AgCuO (Cmme), +1% [001] uniaxial strain by HSE06 (remark: doubtful: the step to a band edge, which was taken from another method's bands, may not hold here) => theoretical smallest direct gap 1.593 eV